Calculated properties

When CaIn2O4 [Fd-3m] is calculated with GGA-PBEsol, the density is 5.57 g/cm³ and the energy above competing phases is 7 meV/atom. We ran HSE on Ba12Sr4Ca7Mo8O45(BO3) [Cm] and found that its density is 5.48 g/cm³ and its energy above competing phases is 35 meV/atom. We ran r²SCAN+rVV10 on In8Al8SbAs15 [P2221] and found that its density is 4.83 g/cm³, its energy above competing phases is 13 meV/atom and its cohesive energy is 3.58 eV/atom. When Sc2WAl3 [P4_332] is calculated with r²SCAN, the density is 5.42 g/cm³, the energy above competing phases is 151 meV/atom, the cohesive energy is 4.74 eV/atom and the states at Fermi level is 1.01 per eV per atom. We ran r²SCAN on ordered RuSn0.25Ge0.5Si0.25 [P1] and found that its density is 9.79 g/cm³, its energy above competing phases is 84 meV/atom and its cohesive energy is 5.36 eV/atom. We ran r²SCAN on Mo [Im-3m] and found that its density is 10.18 g/cm³, its energy above competing phases is -2 meV/atom, its cohesive energy is 5.62 eV/atom and its states at Fermi level is 0.55 per eV per atom. Measurements on Mo (Im-3m) find a density of 10.2 g/cm³ (bcc, 298 K) and a cohesive energy of 157.3 kcal/mol (heat of atomisation at 298 K). We ran r²SCAN+rVV10 on NbWTe4 [Pmn21] and found that its density is 8.34 g/cm³, its energy above competing phases is 17 meV/atom, its cohesive energy is 4.51 eV/atom and its states at Fermi level is 0.37 per eV per atom. When Zr36OsAu17C18 [P-6m2] is calculated with r²SCAN, the density is 9.59 g/cm³, the cohesive energy is 6.40 eV/atom and the states at Fermi level is 0.84 per eV per atom. We ran r²SCAN on Nb12InSnSi4C6 [P-6] and found that its density is 7.28 g/cm³, its energy above competing phases is 96 meV/atom, its cohesive energy is 6.69 eV/atom and its states at Fermi level is 0.40 per eV per atom. We ran r²SCAN+rVV10 on ilmenite-type MgSnO3 [R-3] and found that its density is 5.68 g/cm³, its energy above competing phases is 5 meV/atom and its cohesive energy is 5.12 eV/atom. We ran r²SCAN on CoGa2 [P4/mmm] and found that its density is 7.52 g/cm³, its energy above competing phases is -16 meV/atom, its cohesive energy is 3.67 eV/atom and its states at Fermi level is 0.52 per eV per atom. When Ba2TiGe2O8 [P4bm] is calculated with r²SCAN, the density is 4.79 g/cm³, the energy above competing phases is 11 meV/atom and the cohesive energy is 5.68 eV/atom. When it is measured, the density is 4.89 g/cm³ (fresnoite type, powder, X-ray). We ran HSE on Ca7BeV4O12 [P3m1] and found that its density is 3.90 g/cm³ and its energy above competing phases is 110 meV/atom. We ran r²SCAN on GaAlP2 [I-42d] and found that its density is 3.23 g/cm³, its energy above competing phases is 4 meV/atom and its cohesive energy is 3.93 eV/atom. We ran r²SCAN on zinc-blende Ge0.5Si0.5 and found that its density is 3.92 g/cm³, its energy above competing phases is 13 meV/atom and its cohesive energy is 4.26 eV/atom. We ran r²SCAN on BaBeO2 [Fmmm] and found that its density is 4.62 g/cm³, its energy above competing phases is 124 meV/atom and its cohesive energy is 5.67 eV/atom. We ran r²SCAN+rVV10 on NbS [I4_1md] and found that its density is 6.69 g/cm³, its energy above competing phases is 40 meV/atom, its cohesive energy is 6.05 eV/atom and its states at Fermi level is 0.52 per eV per atom. We ran r²SCAN+rVV10 on RbTi4O3N2 [R-3m] and found that its density is 5.38 g/cm³, its energy above competing phases is 76 meV/atom, its cohesive energy is 6.26 eV/atom and its states at Fermi level is 0.29 per eV per atom. When Nb6AuBi [Pmma] is calculated with r²SCAN, the density is 9.76 g/cm³, the energy above competing phases is 114 meV/atom, the cohesive energy is 5.52 eV/atom and the states at Fermi level is 0.82 per eV per atom. When Sn3V4O16 [P-1] is calculated with r²SCAN, the density is 4.32 g/cm³, the energy above competing phases is 54 meV/atom and the cohesive energy is 5.37 eV/atom. We ran r²SCAN+rVV10 on KHTeO3 [P2_1/c] and found that its density is 3.65 g/cm³, its energy above competing phases is 62 meV/atom and its cohesive energy is 3.73 eV/atom. We ran r²SCAN on Sr2CrWO8 [I-4] and found that its density is 5.20 g/cm³, its energy above competing phases is 15 meV/atom and its cohesive energy is 5.85 eV/atom. When NiCuAs2 [P-3m1] is calculated with r²SCAN, the density is 7.51 g/cm³, the energy above competing phases is 56 meV/atom, the cohesive energy is 3.73 eV/atom and the states at Fermi level is 0.34 per eV per atom. When ordered Mo4Ga1.25Al1.75B4 [Cmm2] is calculated with r²SCAN, the density is 7.47 g/cm³, the energy above competing phases is 24 meV/atom, the cohesive energy is 5.61 eV/atom and the states at Fermi level is 0.25 per eV per atom.